Computed values

Within hybrid DFT (HSE06), a pair made of a nitrogen substitutional on oxygen and a hafnium substitutional on germanium in hexagonal germanium dioxide (global-minimum configuration found for each charge state) (remark: the pair may not be bound; not checked against measurements) is found to have a ΔE$_{f}$ (q = -1, E$_{F}$ = E$_{VBM}$) at a hydrostatic volume change ΔV/V$_{0}$ = -1.5% of 76 meV, a ΔE$_{f}$ (q = -1, E$_{F}$ = E$_{VBM}$) at a hydrostatic volume change ΔV/V$_{0}$ = +1.5% of -79 meV, a strain-induced shift in formation energy under -2% in-plane biaxial strain on (001), q = -1, E$_{F}$ = E$_{VBM}$ of 130 meV, a strain-induced shift in formation energy under +2% in-plane biaxial strain on (001), q = -1, E$_{F}$ = E$_{VBM}$ of -175 meV, a formation energy at -1% strain under [100] uniaxial stress relative to the unstrained crystal, charge state -1, energetically most favourable orientation, Fermi level at the valence band maximum of -9 meV and a formation energy at +1% strain under [100] uniaxial stress relative to the unstrained crystal, charge state -1, energetically most favourable orientation, Fermi level at the valence band maximum of -62 meV.